{"formula": "fluorine impurity at the (112̄3)[11̄00] symmetric tilt boundary in hexagonal close-packed ruthenium", "case": "A = 0.83 nm² per solute", "xc": "r2SCAN meta-GGA", "remark": "this method missed its lab check", "E_seg at the most favorable segregation site, relative to a substitutional site in bulk Ru (negative if bound) [eV]": -2.09}